DFT results

According to transition-state theory on rev-vdW-DF2//r2SCAN+rVV10, the reaction Ta(NtBu)(NMe2)3 → Ta(NtBu)(NMe2)2* + NMe2* (Ta(NtBu)(NMe2)3 = (tert-butylimido)tris(dimethylamido)tantalum) at a full inhibitor layer of aniline (bound by aniline → C6H6N* + ½ H2; 2.7 per nm²), less one molecule per cell, on bare (110) face of tungsten (1.48 nm² cell, gas at 10 Pa) (remark: not checked against measurements; its electronic state is in doubt; the product can fall back, so it assumes a further step that takes 1 s; with estimated vibrations) has a base-10 logarithm of the per-site net rate in s⁻¹ at 150 °C, assuming no competing reactions of -10.2, a base-10 logarithm of the per-site net rate in s⁻¹ at 250 °C, assuming no competing reactions of -11.9 and a base-10 logarithm of the per-site net rate in s⁻¹ at 350 °C, assuming no competing reactions of -13.0.